DFT results

We ran r²SCAN on the (100) surface plane of Ti₃AuAl₂ (Cmmm, No. 65) (thickness t = 3.9 Å) and found that its density of states within about 0.2 eV of the Fermi level is 1.984 states/eV per atom.
We ran HSE on the (100) surface plane of Zr₂Co₂Sn (P4/mbm, No. 127) (thickness t = 14.2 Å) and found that its work function is 3.21 eV.
We ran MACE-MPA-0 (machine-learned potential) on a neutral Pd vacancy in PtPdNi2 (P4/mmm) (32-atom cell, from the pure elements) and found that its formation energy is 1.49 eV.
We ran optB88-vdW on a Zn_Pt center (4-fold site) in Pd₃Pt₂NiGe₃ (Pm, No. 6) (substituted fraction x = 1/8) (remark: doubtful: it includes the strain energy of another functional's geometry) and found that its substitution energy is 0.78 eV.
We ran HSE on the (112̄0) surface plane of TiNb₃C₂P₂ (P3m1, No. 156) (thickness t = 8.1 Å) and found that its density of states within about 0.2 eV of the Fermi level is 0.376 states/eV per atom.
When a Si_As center (site 2 of 3) in In₈As₃Sb₅ (Cm, No. 8) (substituted fraction x = 1/9) is calculated with r²SCAN+D3(BJ)-ATM, the substitution energy is 1.51 eV.
We ran MS-B86bl on an Alᵢ× center in Al₈PAs₅Sb₂ (Pm, No. 6) (48-atom supercell) (remark: doubtful) and found that its net spin moment of the cell is 0.244 μB and its largest spin moment on one atom is 0.008 μB.
When Cd substituting for Ag in AgGa2Se4 (P-42m) (1 in 4) is calculated with r²SCAN+SOC, the density of states within about 0.4 eV of the Fermi level is 0.388 states/eV per atom.
We ran GGA-PBEsol on a (101) film of CaCu4Zn4 (about 11 Å thick (on the ordered crystal's own axes), with Au for the outermost Cu) and found that its calculated band gap is 0.00 eV.
When an As_Te center (site 5 of 5) in Ge₂Sb₄Se₃Te₅ (Cm, No. 8) (substituted fraction x = 1/15) is calculated with vdW-DF-cx (remark: doubtful: it includes the strain energy of another functional's geometry), the substitution energy is 0.28 eV.
When the (110) surface plane of Ag₂TeS (Cmc2₁, No. 36) (thickness t = 4.1 Å) is calculated with optB86b-vdW, the electron affinity is 3.94 eV.
We ran GGA-PBEsol on the (100) surface plane of CeNi₂As₂ (P4/nmm, No. 129) (thickness t = 8.3 Å) and found that its work function is 4.08 eV.
When the (010) surface of SrCaAg3 (Cmcm) (13.9 Å film) is calculated with r²SCAN, the calculated band gap is 0.00 eV.
When a Ca_La center in double perovskite MgLa₂GeO₆ (substituted fraction x = 1/8) is calculated with GGA-PBEsol (remark: doubtful: the moment doesn't fit the electron count, so bands are partly filled on this k-mesh), the net spin moment of the cell is 0.501 μB and the largest spin moment on one atom is 0.026 μB.
We ran PET-OMat-S (machine-learned potential) on the (10-10) surface of Sr2Ni3 (P-3m1) (7.0 Å film) and found that its surface energy is 0.95 J/m².
When the (0001) surface of ZrTi6Ge4 (R-3m) (21.1 Å film) is calculated with HSE, the work function is 4.60 eV.